DFT results

Crystal	Space group	System	Functional	Remark	Result
triclinic RbCdGeAs2	#2	-	DFT-HSE06	-	theoretical largest energy gap near the Fermi level 1.327 eV; theoretical HOMO-LUMO energy gap ΔEHL 1.327 eV
Sc6Te3SeS2	C2/m	(010) surface, 5.8 Å film	DFT-r2SCAN	-	D(E) averaged from about 0.2 eV below to about 0.2 eV above EF 0.664 states/eV per atom
Co4Ni3Cu3	P3m1	-	HSEsol	-	D(E) averaged from about 0.4 eV below to about 0.4 eV above EF 0.402 states/eV per atom; degree of spin polarisation around EF -45.74 %; maximum local spin moment 2.139 μ_B
Sr4PbS5	I4/mmm	-	DFT-r2SCAN	-	hole effective mass mh* harmonically averaged over directions 0.262 m_0
monoclinic Sc6As5Se	#12	(0 1 0) surface, thickness t = 11.5 Å	DFT-PBEsol	-	D(E) averaged from about 0.2 eV below to about 0.2 eV above EF 0.340 states/eV per atom
In3Ga2As2Sb3	I-4m2	(100) surface, 8.7 Å film	HISS	doubtful: it includes the strain energy of another functional's geometry	specific surface energy 0.52 J m-2
rhombohedral NaClF2	#166	-	MGGAC	-	theoretical bandgap 3.46 eV
monoclinic Ag3In	#12	neutral vacancy on the Ag sublattice (site 3 of 3), supercell of 32 atoms, under indium-rich conditions	DFT-PBEsol	-	ΔEf 0.58 eV